Compound & System & Functional & Shortest distance from the molecule's H to an inhibitor's F [Å] & Height of the precursor's Ru above the undisturbed layer's top heavy atom [Å] & Net Bader charge of the adsorbed molecule [e] \\
\hline
TiN (100), bare & tricarbonyl(trimethylenemethane)ruthenium adsorbed on a full inhibitor layer of CF3C2H4SH (bound by CF3C2H4SH → C3H4SF3* + ½ H2; 5.6 per nm²), cell footprint 1.78 nm² & r²SCAN+rVV10 & 2.62 & 4.4 & 0.02 \\